With r2SCAN meta-GGA, we obtain for a nearest-neighbor C_P–C_P pair in InP (charge +2, Cs symmetry, local vibrational mode: the 5th highest of 5, in a phonon gap) an angle between ⟨110⟩ and the displacement of the other of the two C atoms in the defect of 0 °.